We ran PBEsol (partly with r2SCAN force constants) + T-matrix and Boltzmann transport on Fe on In's site in bixbyite In2O3 [Ia-3] (S6-symmetric In site, neutral, 5 unpaired electrons, 1e20 defects/cm³) (remark: the same calculation in r2SCAN missed its lab check; leaves out scattering by the defect's spin or reorientation) and found that its relative reduction in κ_ph (300 K) is 3.0 % and its extra thermal resistivity at T = 300 K is 2.4 m K/kW.

We ran r2SCAN+rVV10 on an isolated ZrO2(111) slab of 5 cation planes built from the cubic P-43m phase (at +3% biaxial strain, bare, held to its symmetry) (remark: not checked against measurements; keeps its phase only while its symmetry is held) and found that its surface formation energy (mean of both faces, relative to the equally strained crystal) is 1.60 J/m², its total energy referenced to the zero-strain bulk monoclinic phase (space group P21/c) is 615.8 meV per cation, its E − E_min (E_min: lowest energy found for this film) is 56 meV per cation and its vacuum level offset ΔE_vac (positive polar face minus negative polar face) is 0.09 eV.

When the gas-phase dissociative electron attachment e⁻ + MoCl2(CO) → MoCl2⁻ + CO is calculated with PBE0-D3(BJ)//ωB97X-D3(BJ) (remark: not checked against measurements; a ground state's spin is unsure), the thermochemical threshold E_th(0 K) is -1.17 eV.

When the midpoint configuration between AbC AcB and AbC BaC in antiparallel-stacked bilayer PtS2 (compressed along the stacking direction at 4 GPa, stacking written bottom first, anions in caps) is calculated with DFT-LDA (remark: not checked against measurements), the H − H(AbC AcB) is 61.38 meV per unit cell and the interlayer spacing d (between the facing atomic planes) is 2.446 Å.

When the fcc Ir Σ33(225)/[1-10] symmetric tilt boundary is calculated with RPBE (remark: the same calculation in r2SCAN missed its lab check), the σ_GB (grain boundary energy) is 1.167 J/m².

When an O atom (bonded to 1 In, 1 Ga and 1 Zn; 2.80 Å from the defect) at an O vacancy holding one H (charge -1; as H on metal; the missing O was bonded to 2 Ga and 2 Zn; nearest metals Ga at 1.8 Å, Zn at 2.5 Å, Ga at 2.9 Å, In at 3.3 Å and Zn at 3.5 Å) in low-density amorphous InGaZnO4 (5.24 g/cm³) is calculated with r2SCAN meta-GGA (remark: such values missed their lab check; a learned potential made the glass; it may ionize in a larger cell; metals trap two of the electrons, and in HSE06 such forms are almost never as stable as charge +1; includes a lasting rearrangement of the glass), the ¹⁷O NMR quadrupolar coupling parameter C_Q is -5.20 MHz and the asymmetry parameter η of the electric field gradient tensor is 0.88.

We ran LC-ωPBE-D3(BJ)/SMD//B3LYP-D4 with no outer waters on the aqueous conversion of [HfF(OH)2(H2O)4]⁺ (pentagonal bipyramidal, singlet) to [HfF(OH)2(H2O)3]⁺ (octahedral, singlet) (H₂O(l) used to balance the equation) (remark: not checked against measurements) and found that its ΔG°(25 °C) is -17.6 kJ/mol.

When one Hf atom on free-standing pristine monolayer 1T-HfS2 is calculated with HSE06+rVV10 on r2SCAN+rVV10 geometries (remark: not checked against measurements), the penetration barrier through the sheet from the landing site is 2.65 eV.

When aqueous-phase Si-C bond scission by acidic hydrolysis (H3O⁺) in the Si(CH2SiH3)F2-CH2SiH3 cluster model of SiC or SiCO (with 3 extra water molecules treated explicitly, 1 mol L⁻¹ etchant, direct pathway involving no adduct) is calculated with ωB97M-V/C-PCM//B3LYP-D4 (remark: this method missed its lab check; probably too high, as the hydronium must stay beside the bond), the ΔG of the reactant complex vs. separated reactants (25 °C) is 43.6 kJ/mol, the free energy of TS1 (H transfer) relative to isolated reactants at 25 °C is 189.1 kJ/mol, the G_rel (intermediate, scissile bond intact, 25 °C, zero at separated reactants) is 184.4 kJ/mol, the Gibbs energy of the second transition state relative to the separated reactants (Si-O forms, Si-C breaks and H transfer, 25 °C) is 190.8 kJ/mol and the product-complex free energy at 25 °C, referenced to the free reactants is -26.5 kJ/mol.

When an antiparallel bilayer of ZrSe2 sliding from AbC AcB to AbC BaC stacking (at -4% biaxial strain, sites lettered from the bottom, anions in capitals) is calculated with rev-vdW-DF2 (remark: not checked against measurements; rough, as the gap is nearly or fully closed), the change in the electrostatic potential jump, upper minus lower vacuum is -44.9 mV and the switchable 2D sheet polarization (half the size of the change in dipole per area normal to the plane) is 0.199 pC/m.

We ran optB88-vdW//rev-vdW-DF2 on SiH2Cl(ads) → SiHCl(ads) + H(ads) on Si-terminated tetragonal WSi2(112) (remark: the same calculation in rev-vdW-DF2 missed its lab check) and found that its energy barrier for the surface reaction from the adsorbed initial state is 0.57 eV.

We ran PBE0-D3(BJ) on the gas-phase reaction AsCl3 → AsCl2 + Cl and found that its length of the As-Cl bond to the dissociating ligand before dissociation is 2.168 Å, its sum of Wiberg-Mayer bond orders to the leaving ligand is 0.92, its inverse compliance constant of the breaking bond is 226 N/m, its Σq_Bader over the atoms of the leaving ligand, reactant state is -0.46 e and its unrelaxed electronic dissociation energy is 314 kJ/mol.

We ran LAK on r2SCAN geometries on 4H-SiC (space group P6₃mc) with 1.56% of the Si atoms replaced by Ga (7.6×10²⁰ cm⁻³) (ordered array of neutral impurities on hexagonal (h) sites, 4 nearest-neighbor C, pure host's r2SCAN lattice, local symmetry 3m, spin-orbit coupling neglected) (remark: not checked against measurements; another form is close in energy, and other methods may prefer it) and found that its hole Fermi energy measured down from the top of the valence band is 0.114 eV and its depth of the Fermi level below the CBM is 3.070 eV.

We ran HSE06 on r2SCAN+rVV10 geometries on a 4-layer stack of BN in Ab Ca Bc Cb stacking (stacking written from the bottom layer up, anion sites capitalized) (remark: not checked against measurements) and found that its average electrostatic potential at the atoms of layer 2 relative to those of layer 1 (layers numbered from the bottom) is -90.4 mV, its average electrostatic potential at the atoms of layer 3 relative to those of layer 2 (layers numbered from the bottom) is -114.7 mV and its average electrostatic potential at the atoms of layer 4 relative to those of layer 3 (layers numbered from the bottom) is -23.4 mV.

We ran r2SCAN meta-GGA on an O atom (bonded to 2 In and 2 Ga; 3.24 Å from the defect) at interstitial H (charge -1; as a hydroxyl; nearest metals Zn at 2.3 Å, Zn at 2.5 Å, In at 2.5 Å, In at 2.8 Å and Ga at 3.0 Å) in a-In–Ga–Zn–O with cation ratio In:Ga:Zn = 3:1:1 (remark: such values missed their lab check; a learned potential made the glass; metals trap two of the electrons, and in HSE06 such forms are almost never as stable as charge +1; includes a lasting rearrangement of the glass) and found that its ¹⁷O NMR quadrupolar coupling parameter C_Q is -1.63 MHz and its asymmetry parameter η of the electric field gradient tensor is 0.83.

We ran LC-ωPBE-D3(BJ)/SMD//B3LYP-D4 on water-induced Ge–Ge bond scission in the GeH2(OH)-GeH3 cluster model of germanium in aqueous solution (direct mechanism in pure water, no adduct, 3 extra explicit H2O) (remark: this method missed its lab check; the change with temperature is unreliable; ωB97M-V's barriers for Ge and SiGe are far above those from measured etch rates) and found that its log10 of the pseudo-first-order Eyring rate constant per bond in s⁻¹ at 80 °C in pure water is -12.0 and its log10 of the pseudo-first-order Eyring rate constant per bond in s⁻¹ at 160 °C in pure water is -8.9.

We ran r2SCAN+rVV10//rev-vdW-DF2 on splitting of Ir(CH2CHCH2)(CO)* into Ir(CH2CHCH2)* + CO* on the mixed aluminum/iridium-terminated IrAl(110) surface (remark: this method puts whole depositions too far uphill) and found that its reaction energy at infinite separation of the adsorbed species is -0.04 eV.

When an unsupported 5-cation-layer (111) slab cleaved from ferroelectric o-Hf0.5Zr0.5O2 (Pca21) (polar axis c, Hf and Zr in alternate planes, with 1 × (3 O replaced by 2 N) on each face per 45 Å² cell) is calculated with r2SCAN+rVV10 (remark: the same calculation in HSE06 missed its lab check; the k-mesh can miss a band edge), the ionization energy from the bulk VBM at the positive polar surface is 5.91 eV and the bulk-referenced ionization potential of the negatively polarized surface is 7.20 eV.

When the gas-phase dissociation Sn(OMe)⁻ → Sn⁻ + OCH3 is calculated with ωB97M-V//ωB97X-D3(BJ) (remark: not checked against measurements), the 0 K dissociation energy is 2.86 eV.

We ran DFT-LDA on a SrTiO3–LaScO3 perovskite superlattice with (111) orientation (alternating layers 2 and 2 cation planes thick, mechanically free) (remark: not checked against measurements) and found that its total energy relative to the perovskite end members (0.5 SrTiO3 + 0.5 LaScO3) is 34.6 meV per formula unit.

When gaseous InCl2(Me-amd)⁺ (doublet, cation of: dichloro(N,N'-dimethylacetamidinato)indium) is calculated with ωB97X-D3(BJ), the E_ZPE is 3.608 eV.

We ran transition-state theory on rev-vdW-DF2//r2SCAN+rVV10 on the reaction C2H2(g) → C2H2* (addition to dangling bonds; one C atom bonds to each site) at two neighbouring atoms of a step's edge (bare Si and bare Si) on otherwise H-covered 4H-SiC(000-1) with bilayer steps (2.62 nm² cell) (remark: r2SCAN+rVV10 missed its lab check on barriers; a spin crossing wasn't calculated; a structure isn't fully relaxed; its electronic state is in doubt) and found that its log10 of the reaction rate per free site in s⁻¹ from the gas at 1 Torr and 1100 °C is 4.6, its log10 of the reaction rate per free site in s⁻¹ from the gas at 1 Torr and 1350 °C is 4.6 and its log10 of the reaction rate per free site in s⁻¹ from the gas at 1 Torr and 1600 °C is 4.6.

When surface V_Si on ZrSi(111) (CrB prototype, Si/Zr termination) (lowest-energy termination, no surface reconstruction) is calculated with r2SCAN meta-GGA (remark: not checked against measurements; uses lower magnetic states in which it wasn't relaxed), the effective formation energy for the stoichiometric composition of the bulk at 300 °C, relative to that bulk is 2.13 eV.

When gaseous HfF4(OH2) (name: aquatetrafluorohafnium) is calculated with ωB97M-V//ωB97X-D3(BJ) (remark: DFT may falsely share the charge between the ion's pieces), the cation total energy change from the neutral's equilibrium geometry to its own (a weakly bound complex of fragments) is -1.71 eV.